DFT results

| Crystal | Symmetry | Theory | Remark | Total magnetic moment per atom [Bohr magnetons per atom] |
|---|---|---|---|---|
| Fe3Zr | P6_3/mmc | r2SCAN | - | 1.51 |
| Co9Hf2Tb | R-3m | r2SCAN | 4f moments left out | 0.96 |
| Na2Mo2O7 (sodium dimolybdate) | P-1 | r2SCAN | - | 0.00 |
| C36 Laves phase Ni2Mg | - | r2SCAN | the magnetic order is undecided | 0.18 |
| SnZn16Ge8Si7N32 | P1 | r²SCANh | - | 0.00 |
| body-centered cubic tantalum | - | r2SCAN | - | 0.00 |
| RhDySi | Pnma | r2SCAN | 4f moments left out | 0.00 |
| Zn7Pd2Ba3 | I4/mmm | r2SCAN | - | 0.00 |